compound & space group & method & result \\
\hline
AcCrO3 & Pm-3m, #221 & r2SCAN+U & 2p orbital population per O atom (occupied states) 4.9; oxygen 2p band centre (filled states only, valence band top at zero) -3.20 eV \\
Pb3CdSe4 & R-3m, #166 & r2SCAN+rVV10 & 6s orbital population per Pb atom (occupied states) 1.9; lead 6s band centre (filled states only, valence band top at zero) -7.69 eV; 6p orbital population per Pb atom (occupied states) 1.6; 4d orbital population per Cd atom (occupied states) 10; cadmium 4d band centre (filled states only, valence band top at zero) -8.78 eV; 4p orbital population per Se atom (occupied states) 4.7 \\